r2SCAN+rVV10 predicts that the BeSiP$_2$(120) surface [Pna2$_1$, orthorhombic] has an ionization energy of 5.53 eV.
r2SCAN predicts that the Ca$_2$Si$_3$O$_8$(102) surface [P2$_1$/c, monoclinic] has an ionization energy of 4.87 eV.
r2SCAN gives the (001) surface of Hg2CdZnS4 [P-4] an ionization energy of 5.98 eV.
r2SCAN+rVV10 gives the AgSr$_2$Li$_2$AsTe$_2$(0001) surface [P6$_3$/mmc, hexagonal] an ionization energy of 3.43 eV.
r2SCAN predicts that the (001) surface of La4O5Te [I-4m2] has an ionization energy of 6.12 eV.
r2SCAN predicts that the BiLi$_2$SbO$_6$(11$\bar{1}$) surface [P2/c, monoclinic] has an ionization energy of 5.53 eV.
In the lab, Cu2O (Pn-3m) shows an ionisation energy of 5.15 eV (photoemission threshold). r2SCAN+U+rVV10 gives the cuprous oxide(010) surface [Cccm, orthorhombic] an ionization energy of 5.34 eV.
r2SCAN+rVV10 gives the (101) surface of CaO3 [P-421m] an ionization energy of 4.80 eV.